Task: estimate the HSE06//r²SCAN+rVV10 result for the removal of one surface atom as H2O(g) on initially clean wurtzite ZnO(10-10) surface after adsorption of 11.9 H atoms per nm² (surface unit cell of 1.34 nm²) (remark: not checked against measurements; an upper bound).
Answer: E_rem, lowest value among the sites found, any ligands sourced from the surface 1.47 eV

Task: estimate the r²SCAN+rVV10 result for the reaction C2H5* → H* + C2H4(g) (β-hydride elimination; the group's β H atom goes to a surface Ga atom that is bonded to its site) at the two atoms of one dimer (As-C2H5 and bare As) on otherwise clean GaAs(001)-β2(2×4) surface (upper dimer, 2.55 nm² supercell) (remark: the saddle covers only part of the step).
Answer: d(H–Ga) at the TS (bond formed) 1.63 angstrom, R(C-H) in the transition-state geometry, bond broken 1.80 angstrom, transition-state interatomic distance of the As–C bond broken in the reaction, smaller of two values 2.04 angstrom, TS bond length of the longer of the two As–C bonds that are cleaved 2.92 angstrom and minimum possible magnitude of the imaginary frequency at the saddle point 939 cm^-1

Task: estimate the rev-vdW-DF2 result for N at the Cu(111)/bilayer graphene coincidence interface (interfacial area of 0.66 nm² per solute, 12:13 surface-cell matching, rotated 16.1°, strains of -1.5% and -1.5% applied to the graphene) (remark: the same calculation in r2SCAN missed its lab check; an idealized interface, with no sites tried inside the graphene).
Answer: per-solute change in Griffith work of fracture with the solute retained on the graphene surface (Rice-Wang theory, negative if embrittling) 3.04 eV

Task: estimate the PBE0-D3(BJ)//ωB97X-D3(BJ) result for the gas-phase dissociation Co(acac)3 → Co(acac)2 + acac (acac: acetylacetonato) (remark: not checked against measurements).
Answer: 0 K bond dissociation energy 1.57 eV

Task: estimate the r²SCAN with half a core hole result for an O atom (neighbours Ga at 1.96 Å (which has 4 O), Zn at 2.04 Å (4 O), Zn at 2.05 Å (4 O), In at 2.12 Å (5 O); 2.32 Å from the defect) at an O vacancy (charge +2; the missing O was bonded to 2 In and 1 Zn; nearest metals Zn at 2.0 Å, In at 2.5 Å, In at 2.6 Å, Zn at 2.8 Å and Zn at 3.0 Å) in a-InGaZnO4 (cooling rate 270 K/ps) (1 eV broadening, energies calibrated against the measured ZnO peak) (remark: not checked against measurements; a learned potential made the glass; includes a lasting rearrangement of the glass).
Answer: O K-edge peak absorption cross section (single peak) 1.46 Mb

Q: What does DFT-HSE06 give for substitutional N at the S site in a freestanding 2H-MoS2 monolayer under a tensile biaxial strain of 2% (remark: a lower bound, as the guest's own compounds aren't counted; not checked against measurements)?
A: The defect formation energy in the neutral charge state, Mo-rich limit, N2 gas as the N reservoir is 0.97 eV and the defect formation energy in the neutral charge state, S-rich limit, N2 gas as the N reservoir is 2.41 eV.

Q: What does PBEsol on r²SCAN geometries give for Cu substituting for Ru (CuRu) in RuTi (Pm-3m) (remark: not checked against measurements)?
A: The solution energy of Cu relative to bulk Cu and bulk Ru is 1.60 eV.

Q: What does PBEsol on HSE06 geometries give for the C interstitial (C(i)) in beta-Si3N4 (P63/m) (charge +3, spin 1/2, about Cs symmetry, nucleus: Si with 4 N at 1.70 to 1.86 Å, 2.83 Å from the atom with the most spin, mean of 2 alike) (remark: the isotropic part lacks core polarization)?
A: The isotropic part of the ²⁹Si hyperfine tensor is -29.9 MHz and the silicon-29 dipolar hyperfine coupling constant (A∥ − A_iso)/2 is -2.31 MHz.

Task: estimate the r²SCAN ΔSCF on r²SCAN+rVV10 geometries result for a Ru atom (bonded to 6 C, and to N of the surface) of intact adsorbed (benzene)(1,3-cyclohexadiene)ruthenium on clean TiN(100) surface (θ = 0.86 nm⁻²) (remark: not checked against measurements; partly dissociated, with a bond stretched by over 18%; less sure for a transition metal in a compound).
Answer: core-level Ru 3d5/2 binding-energy shift (relative to Ru bonded to 10 C in gaseous Ru(C6H6)(chd), after adding the adsorbate-free surface's work function) -2.62 eV, initial-state part of the Ru 3d5/2 shift (relative to Ru bonded to 10 C in gaseous Ru(C6H6)(chd), after adding the adsorbate-free surface's work function) -0.11 eV and final-state (screening) part of the Ru 3d5/2 shift (relative to Ru bonded to 10 C in gaseous Ru(C6H6)(chd), after adding the adsorbate-free surface's work function) -2.51 eV

Q: What does r²SCAN+rVV10 with HSE06 band edges give for the Fe interstitial (Fe(i)) in zinc-blende InSb (remark: a lower state may be missing; a further charge may be stable; this method missed its lab check)?
A: The q_min (lowest stable charge state) is 0.00 e.

Q: What does optB86b-vdW give for 2L α-In2Se3 (AbBcA/BaCcB, tetrahedral sides outward) (P_⊥ = 4 GPa, sites bottom → top, anions uppercase) (remark: not checked against measurements; a layer's own planes slip at some shifts, so it may keep its form only by symmetry; sensitive to the choice of valence shells)?
A: The interlayer gap Δz between the interfacial atomic planes is 2.490 angstrom.

Q: What does PBEsol on r²SCAN geometries give for interstitial hydrogen atom at an I₂-type stacking fault on (0001) in CdS (P63mc) (q = +1) (remark: not checked against measurements)?
A: The minimum segregation energy over sites in the planar fault, for the side of the polar fault on which the defect has the lower energy, negative if bound to the fault is 0.009 eV and the dopant segregation energy at the most favorable site near the fault, taken from the side of the polar fault with the lower dopant energy, negative values meaning segregation is favored is -0.009 eV.

Q: What does rev-vdW-DF2 give for CO2 adsorbed on Al/Sc-terminated Al3Sc(111)?
A: The ΔZPE of adsorption is -0.01 eV, the total net Bader charge summed over the adsorbate atoms is -2.17 e, the Δφ on adsorption at 1.16 nm² per adsorbate is 0.09 eV and the highest harmonic wavenumber of the adsorbate is 1086 cm^-1.

Task: estimate the LAK on r²SCAN geometries result for an O atom (bonded to 1 Ga and 2 Zn; 3.54 Å from the defect) at interstitial H (charge -1; as a hydroxyl; nearest metals Zn at 2.5 Å, Zn at 2.7 Å, Zn at 2.8 Å, Ga at 2.9 Å and Ga at 3.0 Å) in amorphous Ga-Zn mixed oxide with a molar Ga-to-Zn ratio of 1:2 (remark: such values missed their lab check; a learned potential made the glass; it may ionize in a larger cell; metals trap two of the electrons, and in HSE06 such forms are almost never as stable as charge +1).
Answer: ¹⁷O NMR quadrupolar coupling parameter C_Q 2.43 MHz

Task: estimate the DFT-HSE06 result for a regular Zn-O bond near the interface of amorphous HfO2 on amorphous In3GaZn2O8 (0.9 Å into the amorphous HfO2 from interface 1, total charge 0, reaction: among the atoms of Zn-O + HF, a step that breaks O-H and Hf-O and forms Zn-O, O-Hf and O-H) (remark: one path at one site in one model; not checked against measurements).
Answer: E_IS relative to neutral site + HF(g) -0.62 eV and energy of the final state with respect to the neutral site plus free HF -1.20 eV

Task: estimate the DFT-r2SCAN result for an interstitial O2 molecule in amorphous In-Ga-Zn oxide (In:Ga:Zn = 4:2:3) (at a site beside a void where it rests at charge 0 as a triplet O2 molecule, with O bonded to no metal, and O bonded to In at 2.59 Å) (remark: a learned potential made the glass; not checked against measurements, and a related check on crystals missed; one site in one model; includes a lasting rearrangement of the glass).
Answer: E_CBM - E(0/1-) 0.58 eV and E_CBM - E(1-/2-) 0.32 eV